compound; system; method; remark; result
V_O near the a-Al2O3/a-InGa3Zn2O8 interface; at a depth of 4.2 Å in amorphous Al2O3 from interface 1, 4-fold coordinated by Al; HSE; one site in one model; "net spin moment (charge state +2) 0.00 μB; shortest distance across the vacancy, Al-Al (charge state +2) 3.15 Å"
C_i near the SiO2/4H-SiC interface on the polar c-plane faces; 6.1 Å into the 4H-SiC from interface 2, the C face, (000-1), of 4H-SiC against SiO2, bonded to 1 C + 2 Si at charge +2, bonded to 4 Si at charge -2; HSE; one site in one model; "net spin moment (charge state +2) 0.00 μB; length of the C atom's shortest bond, to C (charge state +2) 1.251 Å; intrinsic atomic orbital (IAO) charge of the C atom (charge state +2) -0.28 e"
one Br atom on free-standing monolayer h-BN with a divacancy; in its as-landed position; rev-vdW-DF2 on r2SCAN+rVV10 geometries; bonds of the sheet break open; net spin moment 1 μB
Pt_Mo in free-standing monolayer 2H-MoS2; -; HSE; "the spin is unsure; may be a broken-symmetry spin state; such sites, shapes and spins missed their lab check"; net spin moment (charge 0) 0.0 μB
Cl-decorated O vacancy near the interface of amorphous SiO2 on amorphous InGaZnO4; 1.2 Å into the a-InGaZnO4 from interface 2; HSE; one site in one model; "net spin moment (charge state 0) 1 μB; length of the Cl atom's shortest bond, to In (charge state 0) 2.598 Å; intrinsic atomic orbital (IAO) charge of the Cl atom (charge state 0) -0.26 e; largest Hirshfeld spin of one atom, on In (charge state 0) 0.40 μB"
free-standing monolayer 1T-HfS2 with one S vacancy in the upper face; in a periodic sheet of 47 atoms; r2SCAN+rVV10; -; "net spin moment 0.00 μB; radius of the widest straight channel through the sheet (to the nuclei) 2.02 Å; largest displacement of an atom as the defect relaxes 0.41 Å"
interstitial H near the interface of pseudomorphic Si0.5Ge0.5 on Si(001); 0.0 Å into the Si from interface 1, bonded to 1 Ge + 1 Si at charge +1, bonded to 1 Si at charge -1; HSE; one site in one model; "net spin moment (charge state 0) 1 μB; length of the H atom's shortest bond, to Si (charge state 0) 1.569 Å; intrinsic atomic orbital (IAO) charge of the H atom (charge state 0) -0.10 e; largest Hirshfeld spin of one atom, on Ge (charge state 0) 0.21 μB"
As_S defect in a free-standing GaS monolayer; -; HSE; such sites, shapes and spins missed their lab check; "net spin moment (charge -1) 0.0 μB; distance from the As atom to its nearest neighbour, Ga (charge -1) 2.41 Å; Bader charge of the As atom (charge -1) -0.64 e"